Calculated properties

According to r2SCAN, a thin (10$\bar{1}$1)-oriented layer of C1 Y2 (thickness ≈ 9 Å, Lu substituted for the outermost Y) has a density of electronic states g(E) within roughly 0.2 eV on either side of the Fermi level of 0.919 states/eV per atom.

At the rev-vdW-DF2 level, an Ag substitutional on Zr (AgZr) in rock-salt ZrN [Fm$\bar{3}$m, #225] (1 out of 27) shows a density of electronic states g(E) within roughly 0.4 eV on either side of the Fermi level of 0.291 states/eV per atom.

According to BEEF-vdW, a (110) slab of Ge2 La3 Ni3 [Cmcm, #63] (7.8 Å thick) has a density of electronic states g(E) within roughly 0.2 eV on either side of the Fermi level of 0.737 states/eV per atom.

At the BEEF-vdW level, Co1 Cu6 Ni4 Rh3 [Pm, #6] (remark: doubtful: it includes the strain energy of another functional's geometry) shows an excess enthalpy over a mechanical mixture of R$\bar{3}$m Co$_{2}$Ni$_{2}$Cu$_{3}$ and R$\bar{3}$m Rh$_{2}$Ni$_{2}$Cu$_{3}$ of 3.130 meV/atom.